First-principles data

ZrVW2 (P4/mmm)
functional: optPBE-vdW
lowest optical phonon at the zone centre (negative if imaginary): 87.27 cm⁻¹

Pt4Al7Sn (P-43m)
functional: r²SCAN-L
volume: 17.9 Å³ per atom

InGaNBi (Pm)
functional: TM
density of states within about 0.2 eV of the Fermi level: 0.218 states/eV per atom

La3YO6 (P3m1)
functional: HSE
lowest optical phonon at the zone centre (negative if imaginary): 63.46 cm⁻¹